Formula  Symmetry  Case  Theory  Result
Y3Au4  R-3  neutral Y vacancy, 28-atom cell  DFT-PBEsol  DOS near EF (about ±0.4 eV) 0.678 states/eV per atom
BiTaN2S  No. 187  -  AM05  DOS near EF (about ±0.4 eV) 0.154 states/eV per atom
TaNbW12  No. 65  -  DFT-PBE  DOS near EF (about ±0.4 eV) 0.420 states/eV per atom; formation energy referenced to the I4/mmm phases of TaW6 and NbW6 0.095 meV atom⁻¹
Nb6AlAs  No. 200  Ge(As), substituted fraction x = 1/4  rev-vdW-DF2  DOS near EF (about ±0.4 eV) 1.020 states/eV per atom
CoAgAs4  No. 14  neutral V(Co), 24 atoms per supercell  DFT-PBE  DOS near EF (about ±0.4 eV) 0.438 states/eV per atom
MgAl3  No. 65  neutral V(Mg), 32 atoms per supercell  DFT-PBE  DOS near EF (about ±0.4 eV) 0.375 states/eV per atom
Ni4Pt2Si3  No. 38  -  DFT-PBE  DOS near EF (about ±0.4 eV) 0.268 states/eV per atom
Co4HfZrSi4  Cmmm  -  DFT (LDA)  DOS near EF (about ±0.4 eV) 0.564 states/eV per atom
cubic RuTe2  -  In(Ru), with 25% indium  WC  DOS near EF (about ±0.4 eV) 0.419 states/eV per atom
rutile IrO2  -  -  DFT-PBEsol  DOS near EF (about ±0.4 eV) 0.461 states/eV per atom
MnFeNi2  No. 119  -  DFT-PBEsol  DOS near EF (about ±0.4 eV) 1.474 states/eV per atom; DOS spin polarization near EF 3.75 %; max. atomic spin moment ms 0.820 μB
HfMoN2  No. 174  -  DFT-PBEsol  DOS near EF (about ±0.4 eV) 0.207 states/eV per atom